Simulation summary

[r²SCAN] Al4Fe5Ge [P4/mmm] (remark: doubtful; without LO-TO splitting): maximum zone-center phonon frequency (no LO-TO splitting) = 374 cm⁻¹
[SevenNet-0+D3(BJ) (machine-learned potential)] C10H10Br2N2 [P-1] (remark: without LO-TO splitting): maximum zone-center phonon frequency (no LO-TO splitting) = 3167 cm⁻¹
[rVV10] C34H26 [P-1], at 1 GPa (remark: without LO-TO splitting): maximum zone-center phonon frequency (no LO-TO splitting) = 3134 cm⁻¹
[SG4] Au2In2S3Te [C2] (remark: without LO-TO splitting): maximum zone-center phonon frequency (no LO-TO splitting) = 334 cm⁻¹
[PET-OMAD-S (machine-learned potential)] AlGa4P3As2 [Imm2] (remark: without LO-TO splitting): maximum zone-center phonon frequency (no LO-TO splitting) = 424 cm⁻¹
[PET-OMat-S (machine-learned potential)] Pt3Pd3Ge8 [Pm], Pm order with 75% unlike pairs (remark: without LO-TO splitting): maximum zone-center phonon frequency (no LO-TO splitting) = 221 cm⁻¹
[MACE-MPA-0 (machine-learned potential)] AuCsS2 [Cmcm] (remark: without LO-TO splitting): maximum zone-center phonon frequency (no LO-TO splitting) = 298 cm⁻¹
[SevenNet-0 (machine-learned potential)] FeLiN [Pmn21] (remark: without LO-TO splitting): maximum zone-center phonon frequency (no LO-TO splitting) = 524 cm⁻¹
[PBEsol] Ni2LaN4 [I41/a] (remark: without LO-TO splitting): maximum zone-center phonon frequency (no LO-TO splitting) = 679 cm⁻¹
[HSE06] Cu4AgNb [F-43m] (remark: without LO-TO splitting): maximum zone-center phonon frequency (no LO-TO splitting) = 342 cm⁻¹
[SevenNet-0 (machine-learned potential)] FeMoTi [Imma] (remark: without LO-TO splitting): maximum zone-center phonon frequency (no LO-TO splitting) = 315 cm⁻¹
[rVV10] C4H11NO2 [P21/c], at 3 GPa (remark: without LO-TO splitting): maximum zone-center phonon frequency (no LO-TO splitting) = 3387 cm⁻¹
[MACE-MPA-0 (machine-learned potential)] HgCsNO3Cl2 [P63/mmc] (remark: without LO-TO splitting): maximum zone-center phonon frequency (no LO-TO splitting) = 1284 cm⁻¹
[PBEsol] SnMn4C2As [P-6m2] (remark: not the ground state; without LO-TO splitting): maximum zone-center phonon frequency (no LO-TO splitting) = 607 cm⁻¹
[MACE-MPA-0 (machine-learned potential)] TaAu3Te4 [P-42m] (remark: doubtful: it relaxed to a cell whose proportions differ from the given one's by over 8%; without LO-TO splitting): maximum zone-center phonon frequency (no LO-TO splitting) = 174 cm⁻¹
[PET-OMAD-S (machine-learned potential)] WNbSi2C4 [P3m1] (remark: without LO-TO splitting): maximum zone-center phonon frequency (no LO-TO splitting) = 776 cm⁻¹
[SevenNet-l3i5 (machine-learned potential)] In3GaAl2Sb6 [C222] (remark: without LO-TO splitting): maximum zone-center phonon frequency (no LO-TO splitting) = 264 cm⁻¹
[MACE-MPA-0 (machine-learned potential)] MgAu4P2 [P42/mnm] (remark: without LO-TO splitting): maximum zone-center phonon frequency (no LO-TO splitting) = 303 cm⁻¹
[PBEsol] Ti2Rh2CoCuAl2 [P-4m2] (remark: without LO-TO splitting): maximum zone-center phonon frequency (no LO-TO splitting) = 357 cm⁻¹
[PET-MAD-S 1.6 (machine-learned potential)] PdPt5V4 [P4/mmm] (remark: without LO-TO splitting): maximum zone-center phonon frequency (no LO-TO splitting) = 315 cm⁻¹
[PET-OMat-S (machine-learned potential)] MoHf2Si2 [C2/m] (remark: without LO-TO splitting): maximum zone-center phonon frequency (no LO-TO splitting) = 501 cm⁻¹
[r²SCAN] C15 Ni2Sc (remark: without LO-TO splitting): maximum zone-center phonon frequency (no LO-TO splitting) = 328 cm⁻¹
[MACE-MPA-0 (machine-learned potential)] Mn2PdFeN [P4/mmm] (remark: without LO-TO splitting): maximum zone-center phonon frequency (no LO-TO splitting) = 637 cm⁻¹
[MEAM (force field)] CrMn2Fe [Fm-3m] (remark: without LO-TO splitting): maximum zone-center phonon frequency (no LO-TO splitting) = 219 cm⁻¹
[PBEsol] FeHfSr2O6 [Fm-3m] (remark: without LO-TO splitting): maximum zone-center phonon frequency (no LO-TO splitting) = 832 cm⁻¹
[PBEsol] K2S3 [Cmc21], +0.8% uniaxial strain along [100] (remark: without LO-TO splitting): maximum zone-center phonon frequency (no LO-TO splitting) = 449 cm⁻¹
[PET-OMAD-S (machine-learned potential)] Zn2CdSeTe2 [P3m1] (remark: without LO-TO splitting): maximum zone-center phonon frequency (no LO-TO splitting) = 195 cm⁻¹
[PBEsol] GaOs2W [P4/mmm] (remark: without LO-TO splitting): maximum zone-center phonon frequency (no LO-TO splitting) = 235 cm⁻¹
[PBEsol] CuSc2Mg2 [I4/mmm] (remark: without LO-TO splitting): maximum zone-center phonon frequency (no LO-TO splitting) = 262 cm⁻¹
[PET-MAD-S 1.6 (machine-learned potential)] Al9Ag2Cu4 [P-1] (remark: without LO-TO splitting): maximum zone-center phonon frequency (no LO-TO splitting) = 334 cm⁻¹
[PET-MAD-S 1.6 (machine-learned potential)] Pb3Sn2HgSe6 [C2/m] (remark: without LO-TO splitting): maximum zone-center phonon frequency (no LO-TO splitting) = 139 cm⁻¹
[PET-OMat-S (machine-learned potential)] AlIn2NAs2 [Imm2] (remark: without LO-TO splitting): maximum zone-center phonon frequency (no LO-TO splitting) = 408 cm⁻¹